Computed values

We ran r²SCAN-D4//ωB97X-D3(BJ) on gaseous nBu (name: butyl radical) (remark: not checked against measurements; the ion is at best metastable) and found that its anion VDE is 0.26 eV.
We ran CCSD(T)//ωB97X-D3(BJ) on gaseous Re(OH)2 (name: dihydroxorhenium) (remark: not checked against measurements) and found that its anion VDE is 1.65 eV.
When gaseous Mo(NCMe)2 (name: bis(acetonitrile)molybdenum) is calculated with r²SCAN-D4//ωB97X-D3(BJ) (remark: not checked against measurements), the anion VDE is 1.45 eV.
We ran CCSD(T)//ωB97X-D3(BJ) on gaseous HfI3 (name: hafnium triiodide) (remark: not checked against measurements; a ground state's spin is unsure; probably a little low, as the bonds to iodine come out too short) and found that its anion VDE is 1.55 eV.
When gaseous CHBr (name: bromomethylene) is calculated with B2GP-PLYP-D3(BJ)//ωB97X-D3(BJ) (remark: not checked against measurements), the anion VDE is 1.76 eV.
When gaseous Sc(SH) (name: (sulfanyl)scandium) is calculated with B2GP-PLYP-D3(BJ)//ωB97X-D3(BJ) (remark: not checked against measurements), the anion VDE is 1.14 eV.
When gaseous Ta(OMe)3 (name: trimethoxotantalum) is calculated with ωB97M-V//ωB97X-D3(BJ) (remark: not checked against measurements; spin-contaminated; the ion is at best metastable), the anion VDE is 0.41 eV.
We ran B2GP-PLYP-D3(BJ)//ωB97X-D3(BJ) on gaseous MoCl4I (name: tetrachloroiodomolybdenum) (remark: not checked against measurements; spin-contaminated; an electronic state is unsure; probably a little low, as the bonds to iodine come out too short) and found that its anion VDE is 4.69 eV.
When gaseous Ni(CO)3(PMe3) (name: tricarbonyl(trimethylphosphine)nickel) is calculated with r²SCAN-D4//ωB97X-D3(BJ) (remark: not checked against measurements; the double hybrid and the other functionals disagree; the ion is at best metastable), the anion VDE is 0.69 eV.
When gaseous SF3Br (name: bromotrifluorosulfur) is calculated with ωB97M-V//ωB97X-D3(BJ) (remark: not checked against measurements; spin-contaminated), the anion VDE is 3.77 eV.
We ran ωB97M-V//ωB97X-D3(BJ) on gaseous Fe(OH) (name: hydroxoiron) (remark: not checked against measurements) and found that its anion VDE is 1.37 eV.
We ran r²SCAN-D4//ωB97X-D3(BJ) on gaseous CoCl(CO)3 (name: tricarbonylchlorocobalt) (remark: not checked against measurements) and found that its anion VDE is 2.70 eV.
When gaseous RhOF2 (name: difluorooxorhodium) is calculated with ωB97M-V//ωB97X-D3(BJ) (remark: not checked against measurements; the double hybrid and the other functionals disagree), the anion VDE is 4.06 eV.
We ran B2GP-PLYP-D3(BJ)//ωB97X-D3(BJ) on gaseous CuCp(CNMe) (name: (cyclopentadienyl)(methyl isocyanide)copper) (remark: not checked against measurements; the ion is at best metastable) and found that its anion VDE is 0.91 eV.
When gaseous SiMe3I (name: iodotrimethylsilane) is calculated with PBE0-D3(BJ)//ωB97X-D3(BJ) (remark: not checked against measurements; the ion is at best metastable), the VDE of the anion (dissociated into weakly bound fragments) is 2.98 eV.
We ran ωB97M-V//ωB97X-D3(BJ) on gaseous C2HF3 (name: trifluoroethylene) (remark: not checked against measurements; the ion is at best metastable) and found that its anion VDE is 1.17 eV.
When gaseous Co(MeCp)(CO) (name: carbonyl(methylcyclopentadienyl)cobalt) is calculated with B2GP-PLYP-D3(BJ)//ωB97X-D3(BJ) (remark: not checked against measurements), the anion VDE is 0.71 eV.
When gaseous AsO2F (name: fluorodioxoarsenic) is calculated with ωB97M-V//ωB97X-D3(BJ) (remark: not checked against measurements; spin-contaminated), the anion VDE is 4.06 eV.
We ran B2GP-PLYP-D3(BJ)//ωB97X-D3(BJ) on gaseous PtMe2(cod) (name: (1,5-cyclooctadiene)dimethylplatinum) (remark: not checked against measurements; more diffuse functions might bind the anion more; the ion is at best metastable) and found that its anion VDE is 0.12 eV.
We ran CCSD(T)//ωB97X-D3(BJ) on gaseous ReO2H (name: hydridodioxorhenium) (remark: not checked against measurements) and found that its anion VDE is 2.53 eV.
When gaseous NbO(NH2)3 (name: triamidooxoniobium) is calculated with PBE0-D3(BJ)//ωB97X-D3(BJ) (remark: not checked against measurements), the anion VDE is 1.00 eV.
We ran B2GP-PLYP-D3(BJ)//ωB97X-D3(BJ) on gaseous Si(iBu)F3 (name: trifluoro(isobutyl)silane) (remark: not checked against measurements; the ion is at best metastable) and found that its anion VDE is 1.65 eV.
When gaseous CHCl2I (name: dichloroiodomethane) is calculated with PBE0-D3(BJ)//ωB97X-D3(BJ) (remark: not checked against measurements; not a one-electron transition, so may not be a spectrum's first strong band), the VDE of the anion (dissociated into weakly bound fragments) is 3.32 eV.
When gaseous Mn(MeCp)(CO)3 (name: tricarbonyl(methylcyclopentadienyl)manganese) is calculated with PBE0-D3(BJ)//ωB97X-D3(BJ) (remark: not checked against measurements; the double hybrid and the other functionals disagree; a structure keeps a stray imaginary mode; the ion is at best metastable), the anion VDE is 1.15 eV.